compound	space group	system	method	remark	result
Ru2Al3	I4/mmm, tetragonal	C at a vacancy of Al near Al on Ru's site	LAK + defect scattering theory	not checked against measurements	Tr(Δρ_0)/(3c) (c → 0) 49.3 μΩ cm per at.%
gaseous NbCl5(PMe3)	-	name: pentachloro(trimethylphosphine)niobium	ωB97X-D3(BJ)	-	largest Cl–Nb–P bond angle 174 degrees
TaN	P-62m, hexagonal	Be atom occupying a Ta lattice site (Be_Ta), most stable of the symmetry-inequivalent sites, chemical-potential limits from the pure elements or the onset of spontaneous vacancies, other compounds neglected	PBEsol on r²SCAN geometries	not checked against measurements; may not be converged with the cell's size	Be impurity formation energy in the Ta-rich limit, referenced to bulk Be 2.17 eV; Be impurity formation energy in the N-rich limit, referenced to bulk Be -0.52 eV
Al3Sc	Pm-3m, cubic	vacancy-mediated Hf diffusion, starting from Hf_Al + V_Al, lowest-energy pair with Hf moved to the Sc site	r²SCAN	not checked against measurements; the host rearranges differently round the pair and the lone vacancy	binding energy of the solute–vacancy pair (positive values mean binding) 0.35 eV
C-substituted AlN (P63mc, Al-site dopant fraction 2.78%, dopant concentration 1.3×10²¹ cm⁻³)	-	neutral dopant array, unrelaxed cell (undoped r2SCAN lattice), site symmetry m, SOC off	TASK on r²SCAN geometries	not checked against measurements; other states lie between the host-like edges	calculated E_g(doped) − E_g(undoped), taken between host-like band edges -0.312 eV
α-Al2O3	R-3c	Hf on Al's site next to Mg on Al's site, in its lowest form at each charge	DD-r²SCAN	not checked against measurements	Ω_rel for q = -1 with E_F at the valence-band maximum 16.1 Å^3; relaxation volume ΔV_rel of the -1 charge state, Fermi energy at the conduction band edge 8.0 Å^3
t-ZrO2 (101) slab in vacuum (P42/nmc, 6 cation layers)	-	subsurface co-doped with 1 Ta for Zr and 1 N for O per 45 Å² cell (second cation layer), clean, cell for indices 3.6 × 3.6 × 5.2 Å	LDA on r²SCAN+rVV10 geometries	not checked against measurements	energy of solution with monoclinic TaON as reactant and monoclinic ZrO2 as product 0.678 eV per Ta; change in vacuum-level offset upon doping (face nearer the dopants minus far face) -0.76 eV
TiO2 (amorphous)	-	reaction Ti-O + CH3OH → Ti-OCH3 + H-O of one molecule with one Ti-O bond, breaking one 1.84 Å bond, chosen for its low saddle-point energy, between an attacked Ti with 6 O ligands and a leaving O linking 2 Ti at an angle of 101°	PBE0-D3(BJ) on r²SCAN+rVV10 geometries	the same calculation in r2SCAN+rVV10 missed its lab check on reaction energies; a learned potential made the glass; other bonds change too; the search is unsure in glasses with a metal; includes a lasting rearrangement of the glass	ΔE_r with respect to the isolated gas molecule and the empty glass host (exothermic if < 0) -0.10 eV